LuSbBr6 in C2 by rVV10 → incompressibility 14 GPa
TaV3S4Se4 in P3m1 by rVV10 → incompressibility 47 GPa